When ZrRu₂O₅ (space group Cmcm, #63) is calculated with DFT-r2SCAN (remark: the magnetic order is undecided), the net magnetic moment μ is 0.00 μB/atom.

We ran r2SCAN+rVV10 on Bi₂ZrSnS₆ (space group R3̄m, #166) and found that its net magnetic moment μ is 0.00 μB/atom.

We ran DFT-r2SCAN on Ga₃VO₇ (space group R3m, #160) and found that its net magnetic moment μ is 0.00 μB/atom.

When Er₂LuC₂ (space group C2/m, #12) is calculated with DFT-r2SCAN (remark: 4f moments left out; the magnetic order is undecided), the net magnetic moment μ is 0.20 μB/atom.

When ZnAl₂SiO₆ (space group P2₁/c, #14) is calculated with DFT-r2SCAN, the net magnetic moment μ is 0.00 μB/atom.

When B₂As (space group Fddd, #70) is calculated with r2SCAN+rVV10, the net magnetic moment μ is 0.00 μB/atom.

When Fe₄Rh₃Ir₉ (space group Pm3̄n, #223) is calculated with DFT-r2SCAN, the net magnetic moment μ is 0.00 μB/atom.

When AlO(NO3) (space group F-43m) is calculated with DFT-r2SCAN, the net magnetic moment μ is 0.00 μB/atom.

We ran DFT-r2SCAN on ScCo3B2 (space group P6/mmm) and found that its net magnetic moment μ is 0.00 μB/atom.

When LaInSe₃ (space group Pnma, #62) is calculated with r2SCAN+rVV10, the net magnetic moment μ is 0.00 μB/atom.

When Pt₂GaSe₅F (space group P2₁/m, #11) is calculated with r2SCAN+rVV10, the net magnetic moment μ is 0.00 μB/atom.

When RhVO₄ (space group Cmmm, #65) is calculated with DFT-r2SCAN, the net magnetic moment μ is 0.03 μB/atom.